Task: estimate the PBEsol result for the (0001) ilmenite-type CoTiO<sub>3</sub> surface (film 4.6 angstroms in thickness).
Answer: work function 5.33 eV

Task: estimate the PBEsol result for a (10-10) film of NbN (about 10 Å thick, with Hf for the outermost Nb).
Answer: work function 3.83 eV

Task: estimate the PBE result for the (100) Ni<sub>2</sub>GaSb surface in No. 31 (film 3.7 angstroms in thickness).
Answer: work function 4.47 eV

Task: estimate the PBEsol result for the (0001) alpha-Gd surface (film 8.5 angstroms in thickness).
Answer: work function 3.57 eV
As measured, the (0001) surface of Gd (P63/mmc) has a work function of 3.3 eV ((0001) face).

Q: What does PBEsol give for the (100) surface of D023 ZrAl3 in I4/mmm (6.0 Å film)?
A: The work function is 4.34 eV.
When ZrAl3 (phase not stated) is measured, the work function is 3.31 eV (1400 K, approximate).

Q: What does WC give for the (101) surface of CuO in P42/mmc (7.7 Å film)?
A: The work function is 5.63 eV.
In the lab, CuO (C2/c) shows a work function of 5.34 eV (photoemission).

Q: What does r2SCAN give for the (110) TiVC<sub>2</sub> surface in No. 123 (film 4.2 angstroms in thickness)?
A: The work function is 3.72 eV.

Q: What does optB86b-vdW give for a (110)-oriented slab of MnCo<sub>2</sub>Si (roughly 8 Å in thickness, outermost Co sites occupied by Rh)?
A: The work function is 4.91 eV.

Task: estimate the PBE result for the (110) Ti<sub>3</sub>Pd<sub>5</sub> surface in No. 123 (film 9.3 angstroms in thickness).
Answer: work function 4.37 eV

Q: What does PBE give for the (100) WTiO<sub>4</sub> surface in No. 119 (film 7.9 angstroms in thickness)?
A: The work function is 3.94 eV.

Q: What does r2SCAN+rVV10 give for the (010) MoGeSi surface in No. 43 (film 6.6 angstroms in thickness)?
A: The work function is 4.32 eV.

Task: estimate the r2SCAN result for the (10-10) NiAs-type SnCu surface in No. 194 (film 10.7 angstroms in thickness).
Answer: work function 4.51 eV

Q: What does LDA give for a sheet of GeSb2Se4 (remark: doubtful)?
A: The work function is 5.09 eV.

Task: estimate the LDA result for a (100)-oriented slab of Li<sub>2</sub>AgCd (parent-cubic {110} orientation, thickness of about 11 Å, with replacement of the outermost silver by gold).
Answer: work function 3.96 eV

Task: estimate the rev-vdW-DF2 result for the (010) Fe<sub>3</sub>CoPdNi surface in No. 38 (film 7.3 angstroms in thickness).
Answer: work function 4.85 eV

Task: estimate the LDA result for the (0001) surface of hcp Au in P63/mmc (17.0 Å film) (remark: doubtful: the k-mesh, or the interpolation on it, may be too coarse).
Answer: work function 5.53 eV
Experiment gives Au (phase not stated) a work function of 5.1 eV (typical value, very clean surface).

Q: What does PBE give for the (100) surface of Zr2Au in I4/mmm (5.0 Å film)?
A: The work function is 3.66 eV.

Task: estimate the PBE result for the (010) TiSi<sub>2</sub> surface in No. 71 (film 8.5 angstroms in thickness).
Answer: work function 4.35 eV
Measurements on TiSi2 (Fddd) find a work function of 3.95 eV.

Q: What does SCAN give for a 2D sheet of Hf2ReS3Se3 (remark: doubtful)?
A: The work function is 5.71 eV.

Q: What does AM05 give for the (100) LaNi<sub>2</sub>Ge<sub>2</sub> surface in No. 139 (film 4.2 angstroms in thickness)?
A: The work function is 3.65 eV.

Task: estimate the PBEsol result for the (11-20) HfNiSi<sub>4</sub> surface in No. 166 (film 5.5 angstroms in thickness).
Answer: work function 4.57 eV

Task: estimate the PBE result for the (001) TaSi<sub>2</sub> surface in No. 139 (film 8.2 angstroms in thickness).
Answer: work function 4.14 eV
Experimentally, TaSi2 (P6222) has a work function of 4.71 eV (298 K).

Task: estimate the PBE+D3(BJ) result for a 2D slab of ZrPbPBr in No. 31 (2L).
Answer: work function 4.24 eV

Task: estimate the r2SCAN result for the (100) WMo<sub>2</sub> surface in No. 69 (film 6.3 angstroms in thickness).
Answer: work function 3.95 eV